DFT results

Q: What does BLYP give for Nb2Ru intermetallic (No. 139)?
A: The resistivity times mean free path, ρλ (in the basal plane) is 8.374 10⁻¹⁶ Ω m².

Task: estimate the PBEsol result for Mg2AuRh (P4/mmm).
Answer: resistivity times mean free path, ρλ (in the basal plane) 21.13 10⁻¹⁶ Ω m², resistivity times mean free path, ρλ (along c) 12.55 10⁻¹⁶ Ω m², Poisson's ratio (Hill average) 0.321, longitudinal speed of sound in a polycrystal 4.367 km/s, transverse speed of sound in a polycrystal 2.242 km/s and elastic Debye temperature 298.6 K